Q: What does DD-PBE0 on HSE06 geometries give for Si on C's site next to a vacancy of C in C (Fd-3m) (charge +1, spin 1/2, about C2h symmetry, nucleus: C with 3 C at 1.52 to 1.54 Å and 1 Si at 1.98 Å, with the most spin, mean of 2 alike)?
A: The isotropic ¹³C hyperfine coupling constant is 65.5 MHz, the b(¹³C) (where A∥ = a + 2b) is 21.8 MHz and the site spin magnetisation (Voronoi-cell integration) is 0.186 electrons.

Q: What does HSE06 hybrid DFT give for a Cu$_{\mathrm{Si}}$ center in 3C-silicon carbide (3C polytype, charge -2, spin 1/2, about C1 symmetry, nucleus: C with 4 Si at 1.87 to 1.91 Å, 4.76 Å from the atom with the most spin, the higher in isotropic coupling's size of 2 such)?
A: The isotropic ¹³C hyperfine coupling constant is 9.52 MHz, the b(¹³C) (where A∥ = a + 2b) is 1.75 MHz, the site spin magnetisation (Voronoi-cell integration) is 0.016 electrons, the s-projected spin magnetization within the atom's PAW sphere is 0.002 electrons and the p-projected spin magnetization within the atom's PAW sphere is 0.009 electrons.